Simulation summary

formula & system & method & remark & Fermi contact term of the ¹¹⁹Sn hyperfine interaction [MHz] & anisotropic ¹¹⁹Sn hyperfine coupling constant b (A∥ = a + 2b) [MHz] \\
\hline
cassiterite (tin(IV) oxide) & Cd atom occupying a Sn lattice site, charge -1, spin 1/2, about C2h symmetry, nucleus: Sn with 6 O at 2.06 to 2.07 Å, 4.21 Å from the atom with the most spin, mean of 4 alike & DD-PBE0 on HSE06 geometries & the isotropic part lacks core polarization & 17.5 & 0.21 \\